Calculated properties

tetragonal intermetallic CaMnSn (space group P4/nmm) | r²SCAN (remark: not the ground state) | wavenumber of the lowest-lying optical phonon at the Brillouin zone centre (negative if imaginary) 82.45 cm^-1
tetragonal Ba$_{2}$TlSbO$_{6}$ (space group I4/m), at 8 gigapascals | HSE12s+SOC | wavenumber of the lowest-lying optical phonon at the Brillouin zone centre (negative if imaginary) 50.08 cm^-1